Within DFT (PBEsol), orthorhombic Ge2N4Sn (Imma) (+1.5% biaxial strain parallel to (010), zero out-of-plane strain) is found to have a strain-induced change in total energy of 7.887 meV per atom and a mean in-plane stress (negative in compression) of 7.374 GPa.